Computed values

F6LiNaSn2 (R3) | DFT-HSE06 | calculated band gap 5.13 eV
MgMoTi2 (P4/mmm) | N12 | elastic constant C44 -13.88 GPa
PdScSn (F-43m) | vdW-DF3-opt1 | density of states within about 0.2 eV of the Fermi level 0.941 states/eV per atom | mean Fermi velocity 3.357 10⁵ m/s
Cs2Pb2Se4Sr (C2/m), biaxially strained by -1% in the (001) plane | DFT-PBEsol | lowest optical phonon at the zone centre (negative if imaginary) 28.24 cm⁻¹